Relaxed structures from a DFT study of the etch step CCl4(g) → CCl3 (near the surface, with no covalent bond to it) + Cl (on 1 Ga) (CCl4 breaking its C-Cl bond) on bare GaP(110)

They can include metastable forms and reference structures, such as a clean host or a free molecule. Learned potentials proposed many of the starting structures, and made any amorphous part.

A slab (30 Ga and 30 P atoms), relaxed in r2SCAN+rVV10 with the first 24 atoms held:
60
Lattice="11.5331 0 0 0 10.8735 0 0 0 25" pbc="T T F"
P 1.923 1.507 6
P 5.767 1.509 6
P 9.61 1.507 6
P 1.922 6.945 6.001
P 5.767 6.945 6
P 9.611 6.945 6.001
Ga 0 0.376 6.609
Ga 3.845 0.375 6.609
Ga 7.688 0.375 6.609
Ga 0 5.812 6.609
Ga 3.845 5.813 6.609
Ga 7.689 5.813 6.609
Ga 1.923 2.694 8.055
Ga 5.767 2.695 8.055
Ga 9.611 2.694 8.055
P 0 4.058 8.123
P 3.844 4.06 8.124
P 7.689 4.06 8.124
Ga 1.922 8.131 8.055
Ga 5.767 8.131 8.055
Ga 9.611 8.131 8.055
P 0 9.496 8.125
P 3.844 9.496 8.125
P 7.689 9.496 8.125
Ga 0 0.002 10.047
Ga 3.845 0.002 10.047
Ga 7.689 0.002 10.047
P 1.922 1.382 10.046
P 5.766 1.382 10.046
P 9.611 1.382 10.046
Ga 0 5.437 10.046
Ga 3.845 5.439 10.047
Ga 7.688 5.439 10.047
P 1.922 6.818 10.046
P 5.766 6.818 10.046
P 9.611 6.818 10.046
Ga 1.922 2.695 12.036
Ga 5.766 2.695 12.037
Ga 9.611 2.695 12.036
P 0 4.059 11.969
P 3.844 4.059 11.969
P 7.689 4.059 11.969
Ga 1.923 8.132 12.036
Ga 5.767 8.131 12.037
Ga 9.611 8.132 12.036
P 0 9.496 11.969
P 3.845 9.495 11.969
P 7.689 9.496 11.969
Ga 0 0.375 13.487
Ga 3.844 0.374 13.486
Ga 7.689 0.375 13.487
Ga -0.001 5.812 13.486
Ga 3.843 5.811 13.487
Ga 7.689 5.811 13.486
P 1.922 1.509 14.092
P 5.766 1.508 14.093
P 9.611 1.509 14.093
P 1.922 6.945 14.093
P 5.767 6.945 14.092
P 9.61 6.945 14.092

A slab (1 C, 4 Cl, 30 Ga and 30 P atoms), relaxed in r2SCAN+rVV10 with the first 24 atoms held:
65
Lattice="11.5331 0 0 0 10.8735 0 0 0 25" pbc="T T F"
P 1.923 1.507 6
P 5.767 1.509 6
P 9.61 1.507 6
P 1.922 6.945 6.001
P 5.767 6.945 6
P 9.611 6.945 6.001
Ga 0 0.376 6.609
Ga 3.845 0.375 6.609
Ga 7.688 0.375 6.609
Ga 0 5.812 6.609
Ga 3.845 5.813 6.609
Ga 7.689 5.813 6.609
Ga 1.923 2.694 8.055
Ga 5.767 2.695 8.055
Ga 9.611 2.694 8.055
P 0 4.058 8.123
P 3.844 4.06 8.124
P 7.689 4.06 8.124
Ga 1.922 8.131 8.055
Ga 5.767 8.131 8.055
Ga 9.611 8.131 8.055
P 0 9.496 8.125
P 3.844 9.496 8.125
P 7.689 9.496 8.125
Ga 7.687 0 10.048
P 1.923 1.377 10.039
P 5.766 1.379 10.046
P 9.61 1.377 10.046
Ga -0.001 5.441 10.043
Ga 3.845 5.441 10.044
Ga 7.691 5.441 10.046
P 1.923 6.821 10.049
P 5.767 6.82 10.045
P 9.612 6.822 10.048
Ga 0.001 -0.001 10.05
Ga 3.844 10.872 10.053
Ga 1.926 2.69 12.023
Ga 5.769 2.688 12.038
Ga 9.61 2.692 12.033
P -0.001 4.049 11.954
P 3.848 4.053 11.957
P 7.688 4.057 11.964
Ga 1.926 8.132 12.044
Ga 5.76 8.139 12.029
Ga 9.612 8.137 12.039
P 0.004 9.499 11.98
P 3.841 9.507 11.981
P 7.687 9.498 11.975
Ga 0.006 0.384 13.495
Ga 7.686 0.38 13.495
Ga 3.835 5.798 13.475
Ga 7.694 5.809 13.48
Ga 11.525 5.793 13.472
Ga 3.842 0.338 13.572
P 1.918 1.535 14.079
P 5.771 1.521 14.096
P 9.611 1.511 14.095
P 1.911 6.919 14.088
P 5.762 6.934 14.076
P 9.614 6.94 14.093
Cl 4.012 9.405 15.821
Cl 1.262 9.812 16.723
C 2.961 10.024 17.158
Cl 3.324 0.847 17.446
Cl 3.326 9.066 18.595

A slab (1 C, 4 Cl, 30 Ga and 30 P atoms), relaxed in r2SCAN+rVV10 with the first 24 atoms held:
65
Lattice="11.5331 0 0 0 10.8735 0 0 0 25" pbc="T T F"
P 1.923 1.507 6
P 5.767 1.509 6
P 9.61 1.507 6
P 1.922 6.945 6.001
P 5.767 6.945 6
P 9.611 6.945 6.001
Ga 0 0.376 6.609
Ga 3.845 0.375 6.609
Ga 7.688 0.375 6.609
Ga 0 5.812 6.609
Ga 3.845 5.813 6.609
Ga 7.689 5.813 6.609
Ga 1.923 2.694 8.055
Ga 5.767 2.695 8.055
Ga 9.611 2.694 8.055
P 0 4.058 8.123
P 3.844 4.06 8.124
P 7.689 4.06 8.124
Ga 1.922 8.131 8.055
Ga 5.767 8.131 8.055
Ga 9.611 8.131 8.055
P 0 9.496 8.125
P 3.844 9.496 8.125
P 7.689 9.496 8.125
P 1.921 1.377 10.045
P 5.766 1.377 10.037
P 9.612 1.377 10.046
Ga 0 5.439 10.047
Ga 3.84 5.443 10.043
Ga 7.692 5.444 10.042
P 1.92 6.823 10.049
P 5.766 6.819 10.044
P 9.613 6.823 10.048
Ga 0 10.871 10.049
Ga 3.844 10.871 10.053
Ga 7.689 10.872 10.051
Ga 1.918 2.687 12.035
Ga 5.767 2.699 12.014
Ga 9.613 2.688 12.036
P -0.001 4.057 11.969
P 3.838 4.052 11.953
P 7.694 4.053 11.952
Ga 1.925 8.135 12.044
Ga 5.766 8.133 12.032
Ga 9.609 8.134 12.042
P 0 9.497 11.977
P 3.847 9.502 11.986
P 7.686 9.5 11.982
Ga 3.855 0.378 13.518
Ga 7.68 0.382 13.503
Ga 11.532 0.376 13.497
Ga 0.001 5.808 13.488
Ga 3.828 5.792 13.476
Ga 7.707 5.792 13.476
P 1.921 1.512 14.098
P 5.769 1.548 14.07
P 9.609 1.511 14.101
P 1.923 6.94 14.098
P 5.767 6.902 14.059
P 9.611 6.941 14.097
Cl 5.507 9.214 16.241
Cl 3.935 0.587 17.207
Cl 6.821 0.59 17.533
C 5.363 10.457 17.526
Cl 5.187 9.656 19.092

A slab (1 C, 4 Cl, 30 Ga and 30 P atoms), relaxed in r2SCAN+rVV10 with the first 24 atoms held:
65
Lattice="11.5331 0 0 0 10.8735 0 0 0 25" pbc="T T F"
P 1.923 1.507 6
P 5.767 1.509 6
P 9.61 1.507 6
P 1.922 6.945 6.001
P 5.767 6.945 6
P 9.611 6.945 6.001
Ga 0 0.376 6.609
Ga 3.845 0.375 6.609
Ga 7.688 0.375 6.609
Ga 0 5.812 6.609
Ga 3.845 5.813 6.609
Ga 7.689 5.813 6.609
Ga 1.923 2.694 8.055
Ga 5.767 2.695 8.055
Ga 9.611 2.694 8.055
P 0 4.058 8.123
P 3.844 4.06 8.124
P 7.689 4.06 8.124
Ga 1.922 8.131 8.055
Ga 5.767 8.131 8.055
Ga 9.611 8.131 8.055
P 0 9.496 8.125
P 3.844 9.496 8.125
P 7.689 9.496 8.125
Ga 0.001 0 10.049
Ga 7.687 0.001 10.048
P 1.923 1.378 10.041
P 5.766 1.38 10.046
P 9.61 1.378 10.046
Ga 0 5.439 10.045
Ga 3.844 5.44 10.045
Ga 7.69 5.441 10.046
P 1.923 6.82 10.048
P 5.767 6.819 10.044
P 9.612 6.821 10.047
Ga 3.844 -0.001 10.053
Ga 1.926 2.687 12.028
Ga 5.769 2.689 12.038
Ga 9.61 2.693 12.033
P 0.001 4.051 11.958
P 3.847 4.053 11.96
P 7.689 4.058 11.963
Ga 1.925 8.132 12.042
Ga 5.76 8.138 12.027
Ga 9.611 8.136 12.038
P 0.002 9.498 11.976
P 3.842 9.505 11.979
P 7.687 9.498 11.975
Ga 0.004 0.38 13.492
Ga 7.685 0.38 13.494
Ga 3.834 5.801 13.477
Ga 7.695 5.808 13.479
Ga 11.528 5.798 13.475
Ga 3.844 0.336 13.569
P 1.918 1.526 14.085
P 5.77 1.522 14.094
P 9.611 1.511 14.094
P 1.912 6.926 14.09
P 5.763 6.933 14.074
P 9.613 6.941 14.093
Cl 4.089 9.39 15.851
Cl 1.373 9.832 16.818
C 3.084 10.054 17.198
Cl 3.459 0.886 17.419
Cl 3.491 9.147 18.657
